First-principles data

Q: What does DFT-r2SCAN give for WC-type zirconium monosulfide?
A: The ρ$_{calc}$ is 5.72 g/cm³, the cohesive energy per atom is 6.18 eV per atom and the total DOS at the Fermi energy is 0.07 per eV per atom.

Task: estimate the DFT-r2SCAN result for δ-Ni$_{2}$Al$_{3}$.
Answer: ρ$_{calc}$ 4.87 g/cm³, ΔE vs. competing phases -25 meV per atom, cohesive energy per atom 4.66 eV per atom and total DOS at the Fermi energy 0.23 per eV per atom
When it is measured, the density is 4.9 g/cm³.

Task: estimate the DFT-r2SCAN result for LuBe$_{2}$B$_{2}$C in I4/mmm, no. 139.
Answer: ρ$_{calc}$ 6.30 g/cm³, cohesive energy per atom 5.59 eV per atom and total DOS at the Fermi energy 0.306 per eV per atom

Q: What does DFT-r2SCAN give for RuIr$_{2}$Si$_{2}$ in P$\bar{3}$m1, no. 164?
A: The ρ$_{calc}$ is 12.86 g/cm³, the ΔE vs. competing phases is 35 meV per atom, the cohesive energy per atom is 6.57 eV per atom and the total DOS at the Fermi energy is 0.52 per eV per atom.